Compound  Space group  System  Functional  Remark  Electron affinity [eV]  measured
hexagonal CaFCl  P6₃/mmc  (112̄0) face, 5.9 Å slab  PBE  -  1.88  -
zincblende gallium(III) antimonide  -  (110) face, 8.6 Å slab  HSE06  -  3.71  electron affinity 4.06 eV (single crystal, (110) face, photoelectric threshold minus gap)
monoclinic Sb₄Se₃Te₃  C2/m  (010) face, 4.2 Å slab  HSE06  -  3.50  -
monoclinic KO₃Cl  -  (010) face, 11.2 Å slab  PBEsol  -  1.64  -
Mo4Se5S3  Cm  sheet, 1 layer  HSE06@PBE  doubtful  3.49  -
rhombohedral AlBi₂TiO₆  R3̄  (112̄0) face, 11.1 Å slab  PBEsol  -  3.68  -
trigonal lithium zirconium nitride  P3̄m1  (101̄1) face, 7.5 Å slab  HSE06@PBE  -  1.93  -
elemental silicon-I  -  (001) face, 5.4 Å film with H-terminated surfaces  PW91  -  3.42  -
tetragonal Sm₂O₂Te  I4/mmm  (101) face, 3.8 Å slab  r2SCAN  -  3.60  -
SnGeO4  Cmmm  (100) surface, 6.5 Å film  PBE+D3  -  6.95  -
monoclinic ScSbTe₃  P2/m  isolated sheet, 2 layers thick  LDA  -  5.13  -
alpha-cristobalite silicon(IV) oxide  P4₁2₁2  (001) face, 7.1 Å slab  LDA  -  4.90  SiO2 (phase not stated): electron affinity 0.9 eV